Simulation summary

## Nb4Al4Si4C11 (space group P3m1)
r2SCAN results
net magnetic moment μ: 0.00 μB/atom

## BaGeB2O6 (space group I4/m)
r²SCAN+rVV10 results
net magnetic moment μ: 0.00 μB/atom

## HfRh (space group Pm-3m)
r2SCAN results
net magnetic moment μ: 0.00 μB/atom

## RbHf2TaN4 (space group P-6m2)
r²SCAN+rVV10 results
net magnetic moment μ: 0.00 μB/atom

## Nb5MoC6 (space group Cmcm)
r2SCAN results
net magnetic moment μ: 0.00 μB/atom

## MgZr7C4Bi2H4 (space group R-3m)
r2SCAN results
net magnetic moment μ: 0.00 μB/atom

## Ca7Cu16ZnO32 (space group P-4)
r²SCAN+U results
net magnetic moment μ: 0.00 μB/atom

## LaTh3CN3 (space group Pm-3m)
HSEsol results
net magnetic moment μ: 0.00 μB/atom

## Li2SrCaCuPN4 (space group P2_1)
HSE06 results
net magnetic moment μ: 0.00 μB/atom

## Li2TbYTe4 (space group Cm)
r²SCAN+rVV10 results
remark: 4f moments left out
net magnetic moment μ: 0.00 μB/atom

## HeSc2Hf3N6 (space group C2/m)
r2SCAN results
net magnetic moment μ: 0.00 μB/atom

## K3Cu3Sb2 (space group R-3m)
r2SCAN results
net magnetic moment μ: 0.00 μB/atom

## Rh2O3(II)-type gallium sesquioxide
r2SCAN results
net magnetic moment μ: 0.00 μB/atom

## Sr4LaBiTe4 (space group I4/m)
r²SCAN+rVV10 results
net magnetic moment μ: 0.00 μB/atom

## titanium oxide sulfate (TiO(SO4)) (space group P4/n)
r²SCAN+U+rVV10 results
net magnetic moment μ: 0.00 μB/atom

## BiIn2O3ClF2 (space group Pbcm)
r²SCAN+rVV10 results
net magnetic moment μ: 0.00 μB/atom

## KLi2P (space group Pmmn)
HSE06 results
net magnetic moment μ: 0.00 μB/atom

## PbBi7V8O32 (space group P1)
r2SCAN results
net magnetic moment μ: 0.00 μB/atom

## LiAgAu2Ti2O6 (space group Ama2)
r2SCAN results
net magnetic moment μ: 0.00 μB/atom

## NaDyCu6O8 (space group Pm-3)
r²SCAN+U results
remark: 4f moments left out
net magnetic moment μ: 0.00 μB/atom

## LiTa2B6 (space group P6/mmm)
r2SCAN results
net magnetic moment μ: 0.00 μB/atom

## dilead trioxide (Pb2O3) (space group R-3)
r²SCANh results
net magnetic moment μ: 0.00 μB/atom

## OsP4 (space group P-1)
r²SCAN+rVV10 results
net magnetic moment μ: 0.00 μB/atom

## ScHf2ZrC2N2 (space group P2_1/m)
r2SCAN results
net magnetic moment μ: 0.00 μB/atom

## Pt10As3Te17 (space group Cm)
r2SCAN results
net magnetic moment μ: 0.00 μB/atom

## CuGa2Si4O12 (space group P2_1)
r²SCAN+U+rVV10 results
remark: the magnetic order is undecided
net magnetic moment μ: 0.05 μB/atom

## Y2HfO5 (space group C2/c)
r2SCAN results
net magnetic moment μ: 0.00 μB/atom

## Tm2RhGe2 (space group C2/m)
r2SCAN results
remark: 4f moments left out
net magnetic moment μ: 0.00 μB/atom

## MnTi3Te6 (space group R-3)
r2SCAN results
net magnetic moment μ: 0.29 μB/atom

## BiMnSbS4 (space group Cmc2_1)
r²SCAN+rVV10 results
net magnetic moment μ: 0.00 μB/atom

## RbErO2 (space group R-3m)
r2SCAN results
remark: 4f moments left out
net magnetic moment μ: 0.00 μB/atom

## ordered SnSe0.75S1.25 (space group Cm)
r²SCAN+rVV10 results
net magnetic moment μ: 0.00 μB/atom